Task: estimate the r2SCAN shifted to the HSE06 gap result for PbZrS₃ [Pnma, #62].
Answer: refractive index at long wavelengths 2.84, electronic permittivity 8.07, refractive index at 589 nm 3.20, birefringence at long wavelengths 0.117, birefringence at 589 nm 0.187 and onset of direct absorption at 1 per μm 2.30 eV

Q: What does r2SCAN+rVV10 shifted to the HSE06 gap give for RbKBe₂Cl₆ [C2/c, #15]?
A: The refractive index at long wavelengths is 1.56, the electronic permittivity is 2.44, the refractive index at 589 nm is 1.58, the birefringence at long wavelengths is 0.047, the birefringence at 589 nm is 0.049 and the Abbe number is 54.

Q: What does r2SCAN+rVV10 shifted to the HSE06 gap give for C₇H₂AgI₃O₂ [P2₁/c, #14]?
A: The refractive index at long wavelengths is 2.02, the electronic permittivity is 4.07, the refractive index at 589 nm is 2.09, the birefringence at long wavelengths is 0.187, the birefringence at 589 nm is 0.213 and the Abbe number is 18.

Task: estimate the r2SCAN shifted to the HSE06 gap result for NaBi₂IrO₆ [P2₁/c, #14].
Answer: refractive index at long wavelengths 2.89, electronic permittivity 8.38, refractive index at 589 nm 2.16, birefringence at long wavelengths 0.572, birefringence at 589 nm 0.409 and onset of direct absorption at 1 per μm 1.54 eV

Q: What does r2SCAN+rVV10 shifted to the HSE06 gap give for ZrSeS [P3m1, #156]?
A: The refractive index at long wavelengths is 3.06, the electronic permittivity is 9.37, the refractive index at 589 nm is 4.25, the birefringence at long wavelengths is 0.508, the birefringence at 589 nm is 1.315 and the onset of direct absorption at 1 per μm is 2.05 eV.

Task: estimate the r2SCAN+rVV10 shifted to the HSE06 gap result for Tl₂SnTeO₆ [P3̄1c, #163].
Answer: refractive index at long wavelengths 2.09, electronic permittivity 4.36, refractive index at 589 nm 2.18, birefringence at long wavelengths 0.043, birefringence at 589 nm 0.053 and Abbe number 14

Task: estimate the r2SCAN shifted to the HSE06 gap with spin–orbit coupling result for Na₃PaO₄ [Fmmm, #69].
Answer: refractive index at long wavelengths 1.77, electronic permittivity 3.14, refractive index at 589 nm 1.80, birefringence at long wavelengths 0.107, birefringence at 589 nm 0.111 and Abbe number 44

Q: What does r2SCAN+U shifted to the HSE06 gap give for Bi₂FeHfO₆ [P2₁/c, #14]?
A: The refractive index at long wavelengths is 2.40, the electronic permittivity is 5.77, the refractive index at 589 nm is 2.51, the birefringence at long wavelengths is 0.061, the birefringence at 589 nm is 0.066 and the Abbe number is 18.

Task: estimate the r2SCAN+rVV10 shifted to the HSE06 gap result for C₉H₈MnO₆ [P2₁, #4].
Answer: refractive index at long wavelengths 1.72, electronic permittivity 2.96, refractive index at 589 nm 1.76, birefringence at long wavelengths 0.140, birefringence at 589 nm 0.141 and Abbe number 28

Q: What does r2SCAN shifted to the HSE06 gap with spin–orbit coupling give for SrBi₆O₄(PO₄)₄ [P1̄, #2]?
A: The refractive index at long wavelengths is 2.05, the electronic permittivity is 4.21, the refractive index at 589 nm is 2.11, the birefringence at long wavelengths is 0.056, the birefringence at 589 nm is 0.064 and the Abbe number is 25.

Q: What does r2SCAN+rVV10 shifted to the HSE06 gap give for C₆H₁₆Cl₄N₂O₄Pd [P1̄, #2]?
A: The refractive index at long wavelengths is 1.67, the electronic permittivity is 2.78, the refractive index at 589 nm is 1.70, the birefringence at long wavelengths is 0.181, the birefringence at 589 nm is 0.201 and the Abbe number is 33.

Q: What does r2SCAN shifted to the HSE06 gap give for CsBiF₄ [Cmcm, #63]?
A: The refractive index at long wavelengths is 1.58, the electronic permittivity is 2.49, the refractive index at 589 nm is 1.60, the birefringence at long wavelengths is 0.017, the birefringence at 589 nm is 0.025 and the Abbe number is 32.

Task: estimate the r2SCAN+rVV10 shifted to the HSE06 gap result for FrTbCdSe₃ [Cmcm, #63].
Answer: refractive index at long wavelengths 2.33, electronic permittivity 5.42, refractive index at 589 nm 2.48, birefringence at long wavelengths 0.117, birefringence at 589 nm 0.152 and Abbe number 11

Task: estimate the r2SCAN+rVV10 shifted to the HSE06 gap result for Rb₂LaAcSe₄ [P2/m, #10].
Answer: refractive index at long wavelengths 2.19, electronic permittivity 4.81, refractive index at 589 nm 2.32, birefringence at long wavelengths 0.108, birefringence at 589 nm 0.142 and Abbe number 12

Q: What does r2SCAN+rVV10 shifted to the HSE06 gap give for Ba₄PoSe₃ [Pmmm, #47]?
A: The refractive index at long wavelengths is 2.28, the electronic permittivity is 5.18, the refractive index at 589 nm is 2.46, the birefringence at long wavelengths is 0.005, the birefringence at 589 nm is 0.026 and the onset of direct absorption at 1 per μm is 2.54 eV.

Task: estimate the r2SCAN shifted to the HSE06 gap result for RbSrBO₃ [P6₃/mmc, #194].
Answer: refractive index at long wavelengths 1.65, electronic permittivity 2.72, refractive index at 589 nm 1.66, birefringence at long wavelengths 0.022, birefringence at 589 nm 0.023 and Abbe number 61

Q: What does r2SCAN+rVV10 shifted to the HSE06 gap give for Tl₂TcI₄Br₂ [C2/m, #12]?
A: The refractive index at long wavelengths is 2.57, the electronic permittivity is 6.61, the refractive index at 589 nm is 3.26, the birefringence at long wavelengths is 0.135, the birefringence at 589 nm is 0.454 and the onset of direct absorption at 1 per μm is 2.01 eV.

Task: estimate the r2SCAN shifted to the HSE06 gap with spin–orbit coupling result for Tl₃TaSeS₃ [R3m, #160].
Answer: refractive index at long wavelengths 2.70, electronic permittivity 7.27, refractive index at 589 nm 3.00, birefringence at long wavelengths 0.037, birefringence at 589 nm 0.045 and onset of direct absorption at 1 per μm 2.56 eV

Task: estimate the r2SCAN+U shifted to the HSE06 gap result for ZnUF6 [C2/m].
Answer: refractive index at long wavelengths 1.48, electronic permittivity 2.18, refractive index at 589 nm 1.49, birefringence at long wavelengths 0.004, birefringence at 589 nm 0.004 and Abbe number 62

Task: estimate the r2SCAN+U+rVV10 shifted to the HSE06 gap result for TlHg2MnCl8 [P-1].
Answer: refractive index at long wavelengths 2.06, electronic permittivity 4.25, refractive index at 589 nm 2.20, birefringence at long wavelengths 0.191, birefringence at 589 nm 0.275 and onset of direct absorption at 1 per μm 2.32 eV

Task: estimate the r2SCAN+rVV10 shifted to the HSE06 gap result for C6H4CuN4O2 [P21/c].
Answer: refractive index at long wavelengths 1.84, electronic permittivity 3.38, refractive index at 589 nm 1.89, birefringence at long wavelengths 0.339, birefringence at 589 nm 0.374 and Abbe number 22

Task: estimate the r2SCAN shifted to the HSE06 gap result for In(IO3)3 [P63].
Answer: refractive index at long wavelengths 1.94, electronic permittivity 3.75, refractive index at 589 nm 1.99, birefringence at long wavelengths 0.156, birefringence at 589 nm 0.172 and Abbe number 27

Q: What does r2SCAN shifted to the HSE06 gap give for Ba₇Sc₇F₃₄ [C2/m, #12]?
A: The refractive index at long wavelengths is 1.96, the electronic permittivity is 3.85, the refractive index at 589 nm is 1.47, the birefringence at long wavelengths is 0.734, the birefringence at 589 nm is 0.163 and the onset of direct absorption at 1 per μm is 0.66 eV.

Task: estimate the r2SCAN+rVV10 shifted to the HSE06 gap result for beta-rhenium tetrachloride.
Answer: refractive index at long wavelengths 2.28, electronic permittivity 5.20, refractive index at 589 nm 2.50, birefringence at long wavelengths 0.340, birefringence at 589 nm 0.517 and onset of direct absorption at 1 per μm 2.42 eV